First-principles data

MeOH adsorbed on hydroxylated bixbyite In2O3(111), with 3.4 bridging OH per nm², non-dissociative adsorption, θ = 0.56 nm⁻² / r2SCAN+rVV10 / shortest bond length between an O atom of the adsorbate and an In atom of the surface: 2.26 Å / shortest H-bond length, O-H···O, measured from the adsorbate's H to the acceptor O: 1.54 Å / largest change in oxygen-hydrogen bond length on adsorption: 0.059 Å / largest change in carbon-oxygen bond length on adsorption: 0.009 Å / largest change in carbon-hydrogen bond length on adsorption: -0.002 Å